First-principles data

Y9Al3SO2 [P-3m1], -0.75% uniaxial strain along [0001] by hybrid DFT (HSE06) => calculated E_gap 0.0 eV
orthorhombic Li7Cu [Pmmm] by DFT-PBEsol => volume per atom 18 Å^3/atom
Sr3Ga2As4 [C2/c] by DFT (r2SCAN) => volume per atom 27 Å^3/atom
rhombohedral Fe5CoNi [R3m], biaxially strained by +3% in the (10-10) plane by DFT-PBEsol (remark: doubtful: the cells may be in different spin or electronic states, so their differences needn't come from the stated change) => volume per atom 11 Å^3/atom
Mg4Zn3O7 [R-3m] by HSEsol => calculated E_gap 4.2 eV
trigonal InTlF6 [P3] by DFT (r2SCAN) (remark: doubtful: it relaxed to a cell whose proportions differ from the given one's by over 8%) => ΔE_f -2.4 eV/atom
trigonal Li2AgF3 [P-3m1], under 6 GPa pressure by DFT (r2SCAN) (remark: doubtful) => direction-averaged hole mass m_h (harmonic mean) 2.732 mₑ
monoclinic C18H8N4Te2 [C2/m], biaxially strained by +2% in the (001) plane by DFT (LDA) => electronic DOS in a window of about ±0.4 eV centered on the Fermi energy 0.162 states/eV per atom
hexagonal UPdSn [P6/mmm] by PET-OMat-S (machine-learned potential) => Hill shear modulus 21.21 GPa, aggregate Young's modulus Y (VRH) 58.72 GPa, energy relative to the P63/mmc phase 183.2 meV per atom, Poisson's ratio (Voigt–Reuss–Hill average) 0.385, longitudinal sound speed in the polycrystalline material 3.037 km s⁻¹, v_t (polycrystal) 1.315 km s⁻¹
tetragonal ordered GeS0.25Se0.5Te0.25 [P4mm] by mTASK => calculated direct gap E_g,dir 0.426 eV
HfGeN2O [Cc], -1% biaxial strain in the (001) plane by PET-MAD-S 1.6+D3(BJ) (machine-learned potential) => volume per atom 17 Å^3/atom
cubic Co7Sn [Fm-3m], keeping the Pd7Sn lattice by OFR2 => magnetization M 1.5 Bohr magnetons per atom
triclinic MnC18N5H16O4 [P-1], uniaxial ε_[001] = +4.5%, ε_⊥ = 0 by LDA+U => magnetization M 0.1 Bohr magnetons per atom
orthorhombic Fe14CoCd [Cmmm], biaxially strained by +1.2% in the (001) plane by DFT-PBEsol (remark: doubtful) => strain energy per atom 3.144 meV per atom
orthorhombic Ti4CoCu3 [Pmm2] by DFT (r2SCAN) => theoretical density 6.480 g/cm^3, mean NN distance 2.519 Å, cell parameter a 2.840 Å, b lattice parameter 4.121 Å, c-axis length 9.659 Å, average nearest-neighbor distance at the 7-coordinate Ti site 2.610 Å
orthorhombic Sc4BiSe3 [Fmmm] by DFT-PBEsol => volume per atom 21 Å^3/atom
orthorhombic ordered Mo0.5W0.5CuRh [Imm2] by DFT (r2SCAN) => volume per atom 14 Å^3/atom
cubic BaSrScTiO6 [F-43m] by hybrid DFT (HSE06) => ΔE_f -3.0 eV/atom
trigonal ordered Hf0.5Zr0.5SeTe [P-3m1], biaxially strained by -1% in the (0001) plane by rev-vdW-DF2 => electronic DOS in a window of about ±0.4 eV centered on the Fermi energy 0.286 states/eV per atom, strain energy per atom 2.026 meV per atom, avg. in-plane stress (+ = tension) -1.080 GPa
trigonal Ag3RhCo6 [P3m1] by DFT-PBEsol => electronic DOS in a window of about ±0.2 eV centered on the Fermi energy 0.983 states/eV per atom, spin polarization near E_F -52.11 %, maximum local spin moment 1.798 μ_B
In2Al2STe3 [P3m1], -1% biaxial strain in the (0001) plane by r²SCAN+D3(BJ) => direction-averaged hole mass m_h (harmonic mean) 0.329 mₑ, strain energy per atom 1.734 meV per atom, avg. in-plane stress (+ = tension) -0.891 GPa
orthorhombic Ag5Al6 [Immm], under 4.5 GPa pressure by MS0 => calculated E_gap 0.0 eV
tetragonal YCuSi [P4/nmm] by optB88-vdW => electronic DOS in a window of about ±0.2 eV centered on the Fermi energy 0.355 states/eV per atom
trigonal ordered Mg0.25Cd0.75S0.875Se0.125 [P3m1] by DFT (LDA) (remark: doubtful: it includes the strain energy of another functional's geometry) => ΔE_f -0.8 eV/atom